Simulation summary

r²SCAN+U+rVV10 predicts that TiSbCO5 (space group C2/m) has a volumetric mass density of 3.43 g/cm3 and a formation energy with respect to competing phases of 72 meV per atom.
DFT-r2SCAN predicts that O-phase Ti2NbAl has a mean atomic volume of 16.8 Å³ per atom.